When CuZnGe2O6 [R3] (on the lattice of CuZnSn2O6) is calculated with PBE, the electron spin polarization in an energy window around EF is -96.82 %.
We ran PBE on FeCo2CSn [P4/mmm, no. 123] and found that its electron spin polarization in an energy window around EF is -2.13 % and its highest spin moment of any atom is 1.417 μB.
When CrNbSe2 [P-6m2, no. 187] ((10-10) plane strained biaxially by +2%) is calculated with PBEsol (remark: not the ground state), the electron spin polarization in an energy window around EF is 36.80 % and the mean in-plane stress σ∥ (positive = tensile) is 4.239 GPa.
When ReTi2WS8 [P-6m2, no. 187] is calculated with r2SCAN (remark: doubtful), the electron spin polarization in an energy window around EF is 34.18 %.
When a sheet of V3SSe2Te3 (on the lattice of Pt3SSe2Te3) is calculated with LDA, the electron spin polarization in an energy window around EF is 81.75 % and the highest spin moment of any atom is 1.408 μB.
When Fe2Ba2OS2F2 [I4/mmm, no. 139] is calculated with PBEsol (remark: doubtful), the electron spin polarization in an energy window around EF is -41.70 %.
We ran PBE on Ba2RuVO6 [P4/mmm] (remark: doubtful) and found that its electron spin polarization in an energy window around EF is -2.51 %.
We ran RPBE on SnGa2Co6Mn3 [P-3m1, no. 164] (remark: doubtful: the average over energy may be far from the value at the Fermi level itself, and can even change the other way) and found that its electron spin polarization in an energy window around EF is 58.57 %.
When SnCdCu2O4 [P-3m1, no. 164] ((0001) plane strained biaxially by +1.5%) is calculated with LDA, the electron spin polarization in an energy window around EF is -25.42 % and the highest spin moment of any atom is 0.146 μB.
We ran PBE on Co10LaNd [Pmmm, no. 47] ((100) plane strained biaxially by -1.5%) (remark: doubtful) and found that its electron spin polarization in an energy window around EF is -43.62 %.
We ran WC on a sheet of VTe2 and found that its electron spin polarization in an energy window around EF is -22.77 %.
When Ba2SiVS6 [P-3m1, no. 164] is calculated with LDA (remark: doubtful), the electron spin polarization in an energy window around EF is 85.46 % and the highest spin moment of any atom is 0.918 μB.
When NbRuO4 [I-4m2, no. 119] is calculated with RPBE (remark: doubtful), the electron spin polarization in an energy window around EF is -38.34 % and the highest spin moment of any atom is 0.294 μB.
We ran PBEsol on Cu3Sr2O4Br2 [I4/mmm, no. 139] (+1% axial strain in the [001] direction) and found that its electron spin polarization in an energy window around EF is 10.08 %, its highest spin moment of any atom is 0.453 μB, its ΔE vs. the undeformed cell is 0.120 meV atom⁻¹ and its uniaxial stress σ (positive in tension) is 0.387 GPa.
When VHfO4 [P2_1/c, no. 14] (+1.6% axial strain in the [010] direction) is calculated with PBE (remark: doubtful: the average over energy may be far from the value at the Fermi level itself, and can even change the other way), the electron spin polarization in an energy window around EF is 98.73 %.
When SnVSe4 [P-3m1, no. 164] ((0001) plane strained biaxially by -3.6%) is calculated with LDA, the electron spin polarization in an energy window around EF is 14.74 % and the highest spin moment of any atom is 0.815 μB.
We ran r2SCAN on NbVS4 [P-6m2, no. 187] (remark: doubtful) and found that its electron spin polarization in an energy window around EF is 10.10 %.
When Co2Pd [I4/mcm, no. 140] is calculated with PBEsol, the electron spin polarization in an energy window around EF is -77.02 % and the highest spin moment of any atom is 1.861 μB.
We ran optB88-vdW on beta-H2CoO2 ((0001) plane strained biaxially by +0.8%) and found that its electron spin polarization in an energy window around EF is -99.92 %, its highest spin moment of any atom is 2.617 μB, its ΔE vs. the undeformed cell is 0.926 meV atom⁻¹ and its mean in-plane stress σ∥ (positive = tensile) is 1.293 GPa.
When Ag3Co3Fe2 [P4mm, no. 99] (uniaxial strain ∥ [001]: +1.5%, transverse dimensions constant) is calculated with PBE (remark: doubtful), the electron spin polarization in an energy window around EF is -51.31 %.
We ran WC on a freestanding sheet of Nb2VTaS8 (+1.2% equibiaxial in-plane strain) (remark: doubtful) and found that its electron spin polarization in an energy window around EF is 28.96 %.
When HgRu3C [Pm-3m, no. 221] (-2% axial strain in the [110] direction) is calculated with PBE (remark: doubtful), the electron spin polarization in an energy window around EF is -23.48 % and the highest spin moment of any atom is 0.173 μB.
When Ga2Ti2CeSb [P4mm, no. 99] (at a pressure of 1 GPa) is calculated with PBE, the electron spin polarization in an energy window around EF is 44.64 % and the highest spin moment of any atom is 0.708 μB.
We ran PBE on CoCaOS [Cmcm, no. 63] (remark: doubtful) and found that its electron spin polarization in an energy window around EF is -50.83 %.